bare Mo(110), MoO2Cl2 adsorbed on a full inhibitor layer of ethanethiol (bound by EtSH → C2H5S* + ½ H2; 5.9 per nm²), less one molecule per cell,, 1.54 nm² cell / r2SCAN+rVV10 (remark: not checked against measurements; it binds more strongly between the inhibitors; the adsorbed precursor is ionized, so this holds only at about one per cell) / molecular adsorption energy (negative if bound) -1.25 eV
rock salt Al0.83Sc0.17N with compensating vacancies on 4.17% of the cation sites and compensating vacancies on 4.17% of the N sites, stress-free, one quasi-random Al38Sc8N46 cell / HSE06 on r2SCAN+rVV10 geometries (remark: this method missed its lab check) / calculated bandgap (counting any defect levels) 2.55 eV
gas-phase dissociative ionization e⁻ + GeF4(NCMe) → GeF3(NCMe) + F⁺ + 2 e⁻, NCMe: acetonitrile / B2GP-PLYP-D3(BJ)//ωB97X-D3(BJ) (remark: not checked against measurements) / thermodynamic energy threshold E_thr at 0 K 22.64 eV
bare Mo(110) surface relative to amorphous SiO2 with 4.1 OH nm⁻², initial uptake of MoCl5 after the inhibitor butanal (100 Pa; a layer with a one-molecule gap in each cell wherever it stays), precursor at 10 Pa / transition-state theory on r2SCAN+rVV10 (no better than guessing on published processes) (remark: this method missed its lab check on sticking probabilities; first steps on ideal surfaces, not a film's selectivity; one patch of a glass that a learned potential made; the limits are for a further step that takes 1 s or no time; the slab has a lower form; this approach missed its lab check on selectivity; uptake on Mo(110) is rough; uptake on SiO2 may be too low) / lower bound on the uptake rate on Mo(110) relative to that on SiO2 at 550 °C, as log10 0.8 / upper estimate of log10 of the uptake rate on Mo(110) relative to SiO2 at 550 °C 2.2
silanol-terminated SiO2 (α-cristobalite, (101) face) with 4.9 single ≡Si–OH sites per nm², N atom (in C6H20HfLaN3O2; bonded to 2 C, Hf and La) of the adsorbed product of the step La-O-H* + Hf(NMe2)4 → La-O-Hf(NMe2)3* + HNMe2 (earlier: LaCp3 binds at O-H and loses Cp as CpH, then H2O replaces the grafted group's Cp with OH, releasing CpH (twice)), coverage 0.61 per nm² / r2SCAN on r2SCAN+rVV10 geometries (remark: the product may have lower forms) / ground-state QTAIM charge of N -1.32 e / Bader charge on core-ionised N, counting the hole's positive charge -1.22 e / adsorbate Bader electron gain in the core-hole state (overstates charge transfer) 0.11
diamond cubic silicon, ruthenium at an interstitial site, charge 0, spin 1, about Td symmetry, nucleus: Si with 4 Si at 2.33 to 2.35 Å, 4.79 Å from the atom with the most spin, mean of 4 alike / DD-PBE0 on HSE06 geometries / N↑ − N↓ in the atom's Voronoi cell 0.004 electrons
the gas-phase reaction PEt3 + NH3 → PEt2(NH2) + C2H6 / transition-state theory on PBE0-D3(BJ) (remark: not checked against measurements; the barrier from the reactants' complex may be much higher) / log10 of the pseudo-first-order rate coefficient (s⁻¹) at 200 °C under 100 Pa of the co-reactant -28.3 / log10 of the pseudo-first-order rate coefficient (s⁻¹) at 300 °C under 100 Pa of the co-reactant -22.9 / log10 of the pseudo-first-order rate coefficient (s⁻¹) at 400 °C under 100 Pa of the co-reactant -19.0
*CH3CCHC → *CH2CCHC + *H over Co(0001) / rev-vdW-DF2 (remark: not checked against measurements) / ΔE_rxn (species adsorbed separately) -0.03 eV
V2B3 (Cmcm, #63), averaged over orientations, single crystal with fully diffuse surfaces / r2SCAN + a Boltzmann size-effect model (remark: not checked against measurements; its bulk resistivity comes from a calculation that missed its lab check) / electrical resistivity at T = 295 K for a square cross-section interconnect line with 5 nm width 34.6 uOhm cm / electrical resistivity at T = 295 K for a square cross-section interconnect line with 10 nm width 23.7 uOhm cm / electrical resistivity at T = 295 K for a square cross-section interconnect line with 20 nm width 18.3 uOhm cm / electrical resistivity at T = 295 K for a square cross-section interconnect line with 50 nm width 15.1 uOhm cm
unmodified HfO2(-111) in the monoclinic phase, ordered monolayer of the thiol C2H6S (R-SH → RS* + H*, R = ethyl, H* on a surface anion), 2.29 molecules per nm², 1 per cell / r2SCAN+rVV10 on rev-vdW-DF2 geometries (remark: not checked against measurements) / reaction energy per molecule relative to the uncoated surface and gas-phase molecules (negative = favorable) -1.88 eV
neutral loss of SnH from rearranged gaseous SnHCl⁺ yielding Cl⁺ / ωB97M-V//ωB97X-D3(BJ) (remark: not checked against measurements) / dissociation energy (T = 0 K) 8.34 eV
ZnO(0001) (wurtzite, hydroxylated, 5.6 bridging OH/nm²), surface O atom (bonded to 2 H and Zn; donating 2 H bonds to O; 0.5 Å above the adsorbate-free surface's top heavy atom) beside reacted acetic acid (split into C2H3O2 (on Zn) and H (on O)), coverage 0.92 per nm² / r2SCAN+rVV10 (remark: the slab has an unscreened polarization field; other products may be lower) / shortest O–H bond length 0.98 angstrom / O-H bond length (max) 0.99 angstrom / d_O-Zn 2.07 angstrom / H···O length of the shortest donated hydrogen bond 1.79 angstrom
RuO2 adsorbed on Ru(0001) precovered with 5.9 N per nm², 1.02 nm² cell / optB88-vdW//rev-vdW-DF2 (remark: the same calculation in rev-vdW-DF2 missed its lab check on clean surfaces) / adsorption energy, with more negative values meaning stronger binding -3.99 eV / change in E_ads with respect to the pristine surface (positive = less strongly bound) 0.97 eV
B-Lu co-doped wurtzite AlN with 4.17% B and 4.17% Lu on the cation sites, stress-free, one quasi-random Al44B2Lu2N48 cell, single domain / r²SCAN (remark: not checked against measurements) / elastic stiffness constant C11 388 GPa / elastic stiffness constant C12 138 GPa / elastic stiffness constant C13 113 GPa / elastic stiffness constant C33 368 GPa / elastic stiffness constant C44 117 GPa
a-InGaZnO (In:Ga:Zn = 5:1:6), Zn atom (neighbours O at 1.95, 1.96 and 2.06 Å; H at 1.69 Å; nearest metal Zn at 2.74 Å; 1.69 Å from the defect) at an O vacancy holding one H (charge +1; as H on metal; the missing O was bonded to 2 In and 2 Zn; nearest metals Zn at 2.2 Å, In at 2.2 Å, Zn at 2.6 Å, Zn at 2.6 Å and In at 2.7 Å) / HSE06 on r2SCAN geometries (remark: such values missed their lab check; a learned potential made the glass; the sign means little, as η is near 1) / C_Q(⁶⁷Zn) 13.0 MHz / EFG asymmetry parameter η 0.86
gaseous IF7, name: iodine heptafluoride / ωB97M-V//ωB97X-D3(BJ) / F 2p character of the excess-electron orbital in the relaxed anion 68 % / I 5s character of the excess-electron orbital in the relaxed anion 29 % / root-mean-square orbital radius r_rms of the excess electron (relaxed anion) 1.9 angstrom